formula & symmetry & case & observed & theory & remark & ionization energy [eV] \\
\hline
Pb6SeTe5 & P-3m1 & (10-10) surface, 3.9 Å film & - & DFT (r2SCAN) & - & 4.6 \\
chalcopyrite ZnGeAs2 & I-42d & (110) surface, 10.2 Å film & - & DFT-PBE & - & 5.0 \\
WZ GaAs & - & (10-10) face, 13.7 Å slab & GaAs (F-43m): ionisation energy = 5.4 eV & DFT (r2SCAN) & - & 5.1 \\
AlInO₃ & R3c, No. 161 & (11-20) face, 10.3 Å slab & - & DFT-PBEsol & - & 6.6 \\
ordered Sn₀.₂Ge₀.₈S₀.₂Te₀.₈ & R3m, No. 160 & (11-20) face, 8.4 Å slab & - & DFT (r2SCAN) & - & 4.8 \\
CuPt-ordered In₀.₅Ga₀.₅P & R3m, No. 160 & (11-20) face, 4.0 Å slab & - & DFT-PBEsol & - & 5.5 \\
MgBrI & P3m1, No. 156 & two-dimensional structure, 3 layers thick & - & DFT (LDA) & doubtful & 6.3 \\
ordered Sn₀.₂₅Si₀.₇₅ & R3m, No. 160 & (11-20) face, 8.1 Å thick hydrogen-passivated film & - & DFT-PBE & - & 4.7 \\
ordered CsMg₀.₅Cd₀.₅Br₃ & P-3m1, No. 164 & (10-10) face, 13.1 Å slab & - & DFT (r2SCAN) & - & 6.1 \\
GeP & - & two-dimensional structure & - & DFT-PBEsol & - & 5.7 \\
KAgSiO₃ & C2/c, No. 15 & (001) face, 7.5 Å slab & - & PBE0@PBE & - & 6.7 \\
LiAgSe & P21 & (100) surface, 4.1 Å film & - & vdW-DF-cx & - & 4.1 \\
CuBiOTe & P4/nmm, No. 129 & (100) face, 10.0 Å slab & - & DFT (r2SCAN) & - & 3.9 \\
ordered Cd₀.₅Zn₀.₅Te & R3m, No. 160 & (11-20) face, 6.6 Å slab & - & DFT-PBEsol & - & 5.2 \\
orthorhombic PdS2 & Pbca & (010) surface, 5.6 Å film & - & DFT-PBE & - & 5.5 \\
Cd4SeTe3 & Cm & (010) surface, 6.9 Å film & - & DFT-PBEsol & - & 5.6 \\
Zn5Se4Te & R3m & (11-20) surface, 6.0 Å film & - & DFT (LDA) & - & 5.7 \\
α-LiAlO₂ & R-3m, No. 166 & (11-20) face, 5.7 Å slab & - & DFT-PBE & - & 6.0 \\
ordered Sn₀.₅Ge₀.₅O₂ & - & film, in (001) orientation,, ~8 Å slab cut parallel to the {101} planes of the tetragonal parent structure & - & WC & - & 7.2 \\
ZrNCl & R-3m & sheet, 1 layer & - & DFT (r2SCAN) & - & 6.9 \\
Cu₂GeSe₃ & Cc, No. 9 & (010) face, 17.9 Å slab & - & DFT-PBE & - & 4.8 \\
4H-ZnS & - & (10-10) face, 16.7 Å slab & ZnS (phase not stated): ionisation energy = 7.5 eV (photothreshold) & PBEsol+D3 & - & 5.9 \\
InAlN2 & - & (010) film, about 12 Å thick (on the ordered crystal's own axes), with Ga for the outermost In & - & DFT-PBEsol & - & 5.6 \\
BiSbTe₃ & R3m, No. 160 & two-dimensional structure, 3 layers thick & - & DFT-PBE & doubtful & 4.8 \\
GeBiSbTe₄ & - & two-dimensional structure & - & optB88-vdW & - & 5.2 \\
ordered SnS₀.₅Se₁.₅ & C2/m, No. 12 & two-dimensional structure, 2 layers thick & - & PBE+D3(BJ) & - & 6.0 \\
Bi₅SbSe₉ & - & two-dimensional structure & - & DFT-PBEsol & - & 5.7 \\
In6Se5S & Cm & sheet, 2 layers & - & DFT (r2SCAN) & doubtful & 6.0 \\
trigonal K₂GeF₆ & - & (10-10) face, 14.6 Å slab & - & RPBE & - & 7.0 \\
MnPtSe4 & - & sheet & - & WC & - & 5.3 \\
ordered BeCd₀.₅Zn₀.₅Te₁.₅Se₀.₅ & Cm, No. 8 & (010) face, 6.2 Å slab & - & DFT (r2SCAN) & - & 5.7 \\
SrCeO₃ & P3m1, No. 156 & (11-20) face, 3.8 Å slab & - & hybrid DFT (HSE06) & - & 5.3 \\